{"compound": "tetragonal ordered Ti2In0.5Ga2.5", "space_group": "P4/m", "method": "r2SCAN", "real part of the dielectric function at 633 nm": 4.1, "Im(ε) at 633 nm": 19}
{"compound": "tetragonal Pd7GaP2", "space_group": "I4/mmm", "method": "r2SCAN", "electric field gradient V_zz at Ga [×10²¹ V/m²]": -0.78, "EFG asymmetry (Ga)": 0.00, "size of the Ga NMR quadrupolar coupling C_Q [MHz]": 3.21, "frequency of the uppermost Ga NQR line [MHz]": 1.61, "electric field gradient V_zz at P [×10²¹ V/m²]": -0.50, "EFG asymmetry (P)": 0.00}
{"compound": "tetragonal ordered Hf0.5Ti0.5In0.5Al0.5", "space_group": "P4mm", "method": "r2SCAN", "first-neighbor distance r(Ti–Al) [Å]": 2.81, "first-neighbor distance r(Hf–Al) [Å]": 2.93, "minimum In–In interatomic distance [Å]": 2.97}
{"compound": "monoclinic Rb2TlPuCl6", "space_group": "P2_1/c", "method": "r2SCAN+rVV10 shifted to the HSE06 gap", "n(0)": 1.66, "high-frequency dielectric constant": 2.76, "refractive index at 589 nm": 1.68, "Δn (long-wavelength limit)": 0.009, "birefringence value (Δn) at λ = 589 nm": 0.009, "Abbe value": 46}